Task: estimate the GGA-PBEsol result for hexagonal La₂O₃ [P-3m1, trigonal] (remark: doubtful).
Answer: average electron effective mass 1.28 m₀

Task: estimate the GGA-PBE result for LaKSTe [R3m, rhombohedral].
Answer: average electron effective mass 0.71 m₀